First-principles data

CaSnF6 [R-3]; GW (G0W0@PBE); calculated Eg^dir: 9.590 eV
Y-123 (YBa2Cu3O7), +1% biaxial strain in the (001) plane; GGA-PBEsol; calculated bandgap energy: 0.00 eV
Ag2Cu3NiAl2 [R3m], at 3 GPa; GGA-PBE; N(E) within ~0.2 eV of EF: 0.326 states/eV per atom
CrNiSe2 [P-3m1], -0.8% uniaxial strain along [1-100]; r²SCAN; N(E) within ~0.2 eV of EF: 0.294 states/eV per atom; spin polarization ratio near the Fermi energy: 97.40 %; largest on-site spin moment: 2.993 μB
CdMg4O5 [I-4m2], -0.8% biaxial strain in the (001) plane; r²SCAN; CBM effective mass: 0.41 m0
Ge2N2O [Cmc21], +1.5% biaxial strain in the (001) plane; GGA-PBE; CBM effective mass: 0.30 m0
Mg3SeTe2 [C2/m]; PET-MAD-S 1.6 (machine-learned potential); lowest zone-centre optic mode frequency (negative when imaginary): 53.16 1/cm
Co2Al13Sn [Amm2]; GGA-PBEsol (remark: doubtful: it includes the strain energy of another functional's geometry); formation energy: 0.03 eV atom⁻¹
3C-SiC, +3% shear strain between [001] and [110]; GGA-PBE; mean NN distance: 1.880 Å; shortest Si–neighbor distance in the first coordination shell: 1.880 Å; distance from silicon to the furthest atom in its first coordination sphere: 1.914 Å
Pr2CN2O2 [P-3m1], +0.75% uniaxial strain along [11-20]; GGA-PBEsol; cell volume per atom: 15.1 A^3/atom
InGaPAs [Pmm2], -1.2% uniaxial strain along [010]; GGA-PBE; lowest zone-centre optic mode frequency (negative when imaginary): 65.55 1/cm
Mn3Co2O5 [R-3m]; rigid-ion Morse (force field); cell volume per atom: 10.4 A^3/atom
Ti2VMoSi8 [C222], +6.75% shear strain between [100] and [001]; GGA-PBE; mean NN distance: 2.507 Å; shortest V–neighbor distance in the first coordination shell: 2.527 Å; distance from vanadium to the furthest atom in its first coordination sphere: 2.767 Å
AlB5N6 [R32]; PBE+D3(BJ); CBM effective mass: 1.02 m0
L12 Co3Pt; r²SCAN; cell volume per atom: 12.2 A^3/atom
Hf2P3I3 [Pm], +1% biaxial strain in the (001) plane; PBE+D3(BJ); cell volume per atom: 29.4 A^3/atom